Calculated properties

Formula; Symmetry; Case; Method; Remark; Isotropic ²⁹Si hyperfine coupling a [MHz]; Axial ²⁹Si hyperfine coupling b (A∥ = a + 2b) [MHz]
4H-SiC; -; Fe at the Si position (Fe_{Si}), 4H polytype, charge -1, spin 5/2, on the hexagonal site of Si, about C3v symmetry, nucleus: Si with 4 C at 1.85 to 1.89 Å, 3.09 Å from the atom with the most spin, mean of 3 alike; HSE; the isotropic part lacks core polarization; -4.16; -0.59
diamond cubic Si; #227; pair made of Sn on a lattice site and a C interstitial (Sn_{Si}–C_{i}), charge +1, spin 1/2, about Cs symmetry, nucleus: Si with 4 Si at 2.33 to 2.36 Å, 3.39 Å from the atom with the most spin, mean of 2 alike; r2SCAN on HSE06 geometries; "sensitive to the k-mesh; the isotropic part lacks core polarization"; -25.9; -5.43
β-Si3N4; -; pair made of C at the Si position and a Si vacancy (C_{Si}–V_{Si}), charge 0, spin 1, about C1 symmetry, nucleus: Si with 4 N at 1.70 to 1.80 Å, 1.7 Å from the atom with the most spin; HSE; "the ground state is unsure; the isotropic part lacks core polarization"; 15.8; -0.84
α-quartz SiO2; P3221; interstitial O, charge -1, spin 1/2, about C1 symmetry, nucleus: Si with 5 O at 1.64 to 1.80 Å, 1.7 Å from the atom with the most spin; PBEsol on HSE06 geometries; the isotropic part lacks core polarization; 35.3; -1.31